Simulation summary

the orthorhombic RuB₂ (1 1 0) surface (space group Pmmn, #59) (7.3 Å thick film) was studied in LDA (remark: doubtful: it includes the strain energy of another functional's geometry), where its surface energy equals 2.51 J/m^2.
Within PET-MAD-S 1.6 (machine-learned potential), the tetragonal BeZnSn₂As₄ (1 0 0) surface (space group I4̄2m, #121) (11.5 Å thick film) is found to have a surface energy of 0.96 J/m^2.
The (100) surface of In3Ga2P5 (space group Imm2) (8.0 Å film) was studied in GGA-PBEsol, where its surface energy equals 0.73 J/m^2.
the monoclinic Fe₄Pt₃Pd₂ (0 0 1) surface (space group C2/m, #12) (7.7 Å thick film) was studied in EAM (force field), where its surface energy equals 3.11 J/m^2.
the tetragonal In₂AlN₃ (1 0 0) surface (space group I4̄m2, #119) (10.1 Å thick film) was studied in GGA-PBEsol, where its surface energy equals 1.68 J/m^2.
Within r²SCAN, the trigonal SrAu₂Ga₂Sn (112̄0) surface (space group P3̄m1, #164) (4.5 Å thick film) is found to have a surface energy of 0.62 J/m^2.
The (11-20) surface of HfZrSbAs (space group P-3m1) (9.7 Å film) was studied in GGA-PBEsol, where its surface energy equals 1.63 J/m^2.
the hexagonal UCuGe (112̄0) surface (space group P6̄m2, #187) (4.1 Å thick film) was studied in GGA-PBEsol, where its surface energy equals 1.67 J/m^2.
Within GGA-PBEsol, the tetragonal Sr₄PbS₅ (1 0 0) surface (space group I4/mmm, #139) (6.3 Å thick film) is found to have a surface energy of 0.92 J/m^2.
the tetragonal Hf₃Nb₂C₃N₂ (0 0 1) surface (space group I4/mmm, #139) (11.3 Å thick film) was studied in r²SCAN+SOC (remark: doubtful: it includes the strain energy of another functional's geometry), where its surface energy equals 2.18 J/m^2.
Within HSE, the monoclinic Fe₄Pt₂Pd₃ (1 0 0) surface (space group C2/m, #12) (16.0 Å thick film) (remark: doubtful: it includes the strain energy of another functional's geometry) is found to have a surface energy of 1.82 J/m^2.
Within LDA, the monoclinic In₂Au₂Sn (0 1 0) surface (space group P2₁/m, #11) (7.1 Å thick film) (remark: doubtful: it includes the strain energy of another functional's geometry) is found to have a surface energy of 0.88 J/m^2.
Within HSE, the tetragonal Pb₄CdS₅ (0 0 1) surface (space group I4/m, #87) (5.9 Å thick film) is found to have a surface energy of 0.10 J/m^2.
the rhombohedral K₄HgP₂ (112̄0) surface (space group R3̄m, #166) (8.4 Å thick film) was studied in r²SCAN, where its surface energy equals 0.34 J/m^2.
Within r²SCAN, the monoclinic CaY₃Zr₂N₆ (1 0 0) surface (space group C2/m, #12) (14.2 Å thick film) is found to have a surface energy of 1.31 J/m^2.
The (11-20) surface of Mg2CdZnSe4 (space group P3m1) (6.3 Å film) was studied in PET-OMAD-S (machine-learned potential), where its surface energy equals 0.39 J/m^2.
Within GGA-PBEsol, the (010) surface of Co3NiCu3 (space group Imm2) (5.2 Å film) is found to have a surface energy of 2.42 J/m^2.
Within r²SCAN+SOC, the tetragonal Sc₃Zr (1 1 0) surface (space group P4/mmm, #123) (4.5 Å thick film) (remark: doubtful: it includes the strain energy of another functional's geometry) is found to have a surface energy of 1.19 J/m^2.
The (100) surface of TiMo (space group Pmmn) (6.6 Å film) was studied in r²SCAN, where its surface energy equals 2.45 J/m^2.
Within TM, the (100) surface of WCo2Ni (space group I4/mmm) (9.0 Å film) (remark: doubtful: it includes the strain energy of another functional's geometry) is found to have a surface energy of 3.77 J/m^2.
Within GGA-PBEsol, the tetragonal LaCoNiP₂ (1 0 0) surface (space group I4̄m2, #119) (5.7 Å thick film) is found to have a surface energy of 1.50 J/m^2.
the monoclinic Au₂Pd₃Sn₂ (0 0 1) surface (space group C2/m, #12) (13.1 Å thick film) was studied in r²SCAN, where its surface energy equals 0.85 J/m^2.
the orthorhombic Ag₂HgGeS₂Te₂ (1 1 0) surface (space group Fmm2, #42) (9.0 Å thick film) was studied in SevenNet-0 (machine-learned potential) (remark: doubtful: the cells may differ in a second way, such as a distortion that only some of them made, so their differences needn't come from the stated change), where its surface energy equals 0.20 J/m^2.
Within r²SCAN+rVV10, the orthorhombic Pb₂CdS₃ (1 0 0) surface (space group Imm2, #44) (4.2 Å thick film) (remark: doubtful: it includes the strain energy of another functional's geometry) is found to have a surface energy of 0.37 J/m^2.
Within GGA-PBEsol, the (100) surface of V2Mo5 (space group C2/m) (9.6 Å film) is found to have a surface energy of 3.53 J/m^2.
the tetragonal Ag₉Cu (1 0 1) surface (space group P4/m, #83) (6.8 Å thick film) was studied in GGA-PBEsol, where its surface energy equals 1.25 J/m^2.
Within vdW-DF3-opt1, the (001) surface of Rb3Cd2Cl7 (space group I4/mmm) (13.1 Å film) (remark: doubtful: it includes the strain energy of another functional's geometry) is found to have a surface energy of 0.16 J/m^2.
Within GGA-PBEsol, the orthorhombic BaNiGa₂ (0 0 1) surface (space group Cmcm, #63) (3.5 Å thick film) is found to have a surface energy of 1.08 J/m^2.
Within HSE, the orthorhombic GaAlBAs₃ (1 0 0) surface (space group Imm2, #44) (11.3 Å thick film) is found to have a surface energy of 0.69 J/m^2.
the tetragonal TiPt₂Al (1 1 0) surface (space group P4/mmm, #123) (6.0 Å thick film) was studied in r²SCAN+SOC (remark: doubtful: it includes the strain energy of another functional's geometry), where its surface energy equals 1.85 J/m^2.
Within PET-MAD-S 1.6 (machine-learned potential), the orthorhombic Mg₂Cd₂HgTe₅ (1 0 0) surface (space group Imm2, #44) (9.2 Å thick film) is found to have a surface energy of 0.31 J/m^2.
the tetragonal CaAu₄Ag₂ (1 0 1) surface (space group I4/mmm, #139) (12.8 Å thick film) was studied in HISS (remark: doubtful: it includes the strain energy of another functional's geometry), where its surface energy equals 0.88 J/m^2.